First-principles data

crystal; functional; remark; result
lone Si ad-atom on Ir(111); DFT (PBEsol); the same calculation in r2SCAN+rVV10 missed its lab check on barriers; hopping diffusion barrier in the easiest direction 0.331 eV
a single Mo adatom on Mo(110) with Ir in a quarter of its top layer; RPBE; "not checked against measurements; the added element's arrangement is assumed"; "hopping diffusion barrier in the easiest direction 1.017 eV; barrier for exchange with a surface atom 1.686 eV"